PBEsol, at 300 K with vibrations predicts that chalcopyrite MgSnP2 has a PBEsol volume at 300 K including vibrational effects of 24.97 A^3/atom. r²SCAN gives AlSbOF6 (C2/m) a calculated bandgap energy of 3.90 eV.